First-principles data

formula & case & theory & remark & nuclear quadrupole coupling constant C_Q of ¹⁷O [MHz] \\
\hline
a-InGaZnO₄ at a low density of 5.24 g/cm³ & O atom (bonded to 1 In, 1 Ga and 1 Zn; to 1 In, 1 Ga and 2 Zn without the defect; 3.37 Å from the defect) at an O vacancy holding two H (charge +2; as one H on metal and a hydroxyl; the missing O was bonded to 2 In and 1 Ga; nearest metals Ga at 1.8 Å, In at 2.3 Å, In at 2.4 Å, Ga at 3.2 Å and In at 3.4 Å) & LAK on r²SCAN geometries & such values missed their lab check; a learned potential made the glass & 3.30 \\